low-density amorphous InGaZnO4 (mass density 4.75 g/cm³) containing an H_i defect (168-atom sample no. 3, Fermi level at the conduction band minimum, against ½H2) was studied in HSE06 (relaxed in HSE06) (remark: a learned potential made the glass; the activation energy is too high, to judge by measurements), where its combined formation (lowest) and long-range migration energy, E_f + Eb, in the +1 charge state equals 0.52 eV.
a free-standing (110) film of 6 cation layers cut from tetragonal (P42/nmc) ZrO2 (indexed on a 3.6 × 3.6 × 5.2 Å cell, with 1 HCl taken up on each face per 26 Å² cell) was studied in r²SCAN+rVV10 (remark: not checked against measurements; it may have no barrier to the lower form; sensitive to the arrangement of H; only metastable; the k-mesh can miss a band edge), where its electron affinity from the bulk band edge for the surface with the higher vacuum level equals 3.33 eV and its electron affinity χ of the lower-E_vac face, referenced to the bulk conduction band minimum equals 3.21 eV.
Interstitial Pt (Pt_i) diffusion in cubic trinickel silicide [Pm-3m] was studied in r2SCAN (remark: not checked against measurements), where its 3D migration barrier equals 1.53 eV and its solution energy at the highest saddle point, relative to bulk Pt equals 5.21 eV.
The point defect H_i in cuprite red copper oxide (charge +1, Cs symmetry, local vibrational mode: the 5th highest of 6 found about its light atoms, mostly of atoms other than the defect's H, in a phonon gap) was studied in r2SCAN (remark: its lab check passed, but had no case like this; the structure may be metastable in r2SCAN), where its harmonic wavenumber ν̃ equals 474 cm^-1, its wavenumber ν̃ in the harmonic approximation for ²H on the defect's H site equals 457 cm^-1 and its harmonic wavenumber after ¹⁶O → ¹⁸O isotopic substitution of one oxygen atom 0.98 Å from the defect's hydrogen equals 456 cm^-1.
decomposition of adsorbed CCHCHC(O)CCHCHC to adsorbed CCHCHCCO and adsorbed CHCHC on the Pt(111) surface was studied in optB88-vdW//rev-vdW-DF2 (remark: not checked against measurements), where its reaction energy relative to isolated adsorbed species, without coadsorbate interactions equals -0.28 eV.
Within HSE06 ΔSCF on r²SCAN+rVV10 geometries, an O atom (in a molecule with no bond to the surface; bonded to C; one of 2 alike) of intact adsorbed CoCp(CO)2 on (0001)-oriented α-Al2O3 with its surface hydroxylated to 15.3 bridging OH per nm² (coverage 0.73 per nm²) (remark: not checked against measurements) is found to have a core-level O 1s binding-energy shift (relative to O bonded to C in gaseous CoCp(CO)2) of -0.71 eV.
Within r²SCAN+rVV10//rev-vdW-DF2, CH3 adsorbed on Rh(211) precovered with 1.7 acac per nm² (1.78 nm² cell, acac: acetylacetonate) (remark: the same calculation in rev-vdW-DF2 missed its lab check on clean surfaces; the slab's lower magnetic state isn't used; the clean surface's cell may differ in width) is found to have a ΔE_ads relative to the clean surface (positive = weaker adsorption) of 0.01 eV.
The recoil ejection of Si(OH)2 from the surface of rearranged form of amorphous SiO2 with OH, then modified (added HF: 0.7 per nm²) (kick along the outward normal to the group Si(OH)2 as a whole, which has 2 Si-O bonds to the surface and whose Si lies 2.52 Å below the highest atom, 1.45 nm² cell at 0 K) was studied in r2SCAN (remark: not checked against measurements; a learned potential made the glass), where its ΔE for removal of neutral Si(OH)2 to infinity (all atoms frozen) equals 11.05 eV.
Within r2SCAN, an O atom (bonded to 1 In and 2 Ga; 3.49 Å from the defect) at interstitial H (charge -1; as H on metal; nearest metals Zn at 1.8 Å, In at 1.8 Å, In at 2.7 Å, Zn at 3.3 Å and Zn at 3.3 Å) in amorphous oxide with a metal composition of In:Ga:Zn = 3:2:1 (remark: such values missed their lab check; a learned potential made the glass; usually not the lowest form at this charge) is found to have a ¹⁷O quadrupole coupling constant (C_Q) of 5.55 MHz and a quadrupolar asymmetry of 0.26.
Within ωB97M-V//ωB97X-D3(BJ), the gas-phase dissociation CrO2(NMe2)2⁻ → CrO2(NMe2)⁻ + NMe2 (remark: not checked against measurements; the double hybrid and the other functionals disagree) is found to have a fragmentation energy at 0 K of 2.19 eV.
F bound to the Mo vacancy in hexagonal molybdenum monophosphide [P-6m2] was studied in PBEsol on rescaled r²SCAN geometries (remark: not checked against measurements), where its base-10 logarithm of the number of vacancies per host atom needed to bind half of the fluorine atoms at 100 °C equals -30.5, its base-10 logarithm of the number of vacancies per host atom needed to bind half of the fluorine atoms at 400 °C equals -17.4 and its base-10 logarithm of the number of vacancies per host atom needed to bind half of the fluorine atoms at 800 °C equals -11.3.
the homogeneous gas-phase reaction of the Ti(N(CH3)2)4 precursor with SiH2Cl2 (silylated product Ti(N(CH3)2)3(SiHCl2), byproduct HN(CH3)2) was studied in transition-state theory with Eckart tunneling on r²SCAN-D4//ωB97X-D3(BJ) (remark: not checked against measurements; part of the path wasn't followed, so the barrier may be higher), where its log10(k∞/cm³ molecule⁻¹ s⁻¹) at 100 °C equals -27.3, its log10(k∞/cm³ molecule⁻¹ s⁻¹) at 200 °C equals -24.8, its log10(k∞/cm³ molecule⁻¹ s⁻¹) at 300 °C equals -23.2 and its log10(k∞/cm³ molecule⁻¹ s⁻¹) at 400 °C equals -22.0.
Within r²SCAN+rVV10, MeOH adsorbed on Ge(111), with one Cl on each top Ge atom (coverage 0.80 per nm², intact) is found to have an E_def(surface) of 0.00 eV, a ΔE_def of the adsorbate of 0.00 eV, an adsorbate-surface interaction energy E_int at the adsorbed geometry of -0.22 eV, an E_ads,nl (nonlocal dispersion part of the adsorption energy) of -0.11 eV, an adsorption-induced change in zero-point energy of 0.02 eV and a highest harmonic vibrational frequency of the adsorbate of 3791 cm^-1.
polar o-Hf0.5Zr0.5O2 co-doped on the cation sublattice with Ca (6.25%) and Ta (12.5%) (stress-free, one quasi-random Hf13Zr13Ta4Ca2O64 cell, lowest unconstrained path found for polarization reversal in 32 formula units) was studied in PBEsol (remark: not checked against measurements), where its barrier height for polarization switching equals 38.3 meV per formula unit.
The (N_O–H_i) defect complex in rhombohedral lanthanum aluminium oxide (charge 0) was studied in r2SCAN (remark: such values missed their lab check, which had only other elements), where its Al 2p binding-energy shift from the defect-free crystal in the initial-state approximation (average of 2 atoms 2.0 Å from the defect center) equals -0.11 eV, its La 3d binding-energy shift from the defect-free crystal in the initial-state approximation (average of 2 atoms 2.6 Å from the defect center) equals -0.01 eV, its La 3d binding-energy shift from the defect-free crystal in the initial-state approximation (average of 2 atoms 2.9 Å from the defect center) equals -0.10 eV and its ΔEB(La 3d) w.r.t. perfect bulk (initial-state approx., 1 atom, 4.8 Å from defect center) equals -0.08 eV.
Tantalum on the silicon sublattice at the Si core of a vacancy-type Frank partial in hexagonal carborundum [P6_3mc] (4H polytype, Burgers vector 1/4[0001], line along ⟨11-20⟩, fault plane (0001), lowest core structure found, one defect per 12.3 Å of line) was studied in r2SCAN (remark: this method missed its lab check in Si), where its defect–dislocation binding energy for q = +1, positive for attraction equals 1.26 eV and its defect–dislocation binding energy for q = 0, positive for attraction equals 1.95 eV.